At the a calculation of effective masses (r2SCAN on HSE06's structure, without spin-orbit coupling) level, CaSnSiO5 (C2/c) shows an effective hole mass mh* along the direction of smallest mass of 1.33 m0, a highest hole effective mass in any crystal direction of 24.85 m0, a VB1–VB2 splitting at the VBM of 0.46 eV, a smallest vertical gap to the next band up among states near the conduction band edge of 2.60 eV and a minimum VB1–VB2 splitting over states near the VBM of 0.29 eV. According to r2SCAN+rVV10, AcCrO3 (Pm-3m) has a V/N of 12.1 A^3/atom.